Simulation summary

We ran r2SCAN with HSE06 band edges on a lead-for-strontium substitution in cubic SrTiO3 in Pm-3m (remark: a further charge may be stable) and found that its only stable charge is 0.00 e. When an aluminum-for-boron substitution in zinc-blende BAs is calculated with HSE06, the only stable charge is 0.00 e. When an yttrium-for-arsenic substitution in α-As2Te3 in C2/m (Wyckoff position 4i, 3-fold coordinated by Te, average bond length 2.67 Å) is calculated with r2SCAN+rVV10 with HSE06 band edges (remark: a lower state may be missing; this method missed its lab check), the only stable charge is 0.00 e. When a lead-for-germanium substitution in zinc-blende GeSi is calculated with HSE06, the only stable charge is 0.00 e. We ran DD-RSH-CAM on a silicon-for-germanium substitution in α-GeSe in Pnma and found that its only stable charge is 0.00 e. When a boron-for-bismuth substitution in α-Bi2Te3 is calculated with r2SCAN+rVV10 with HSE06 band edges (remark: a further charge may be stable; this method missed its lab check), the only stable charge is 0.00 e. We ran DD-RSH-CAM on Na on Cu's site in Cu2O in Pn-3m and found that its only stable charge is 0.00 e. When an interstitial argon atom in CuAu-I GaAlAs2 (ordered phase of the alloy) is calculated with HSE06 (remark: a lower state may be missing; this method missed its lab check), the only stable charge is 0.00 e.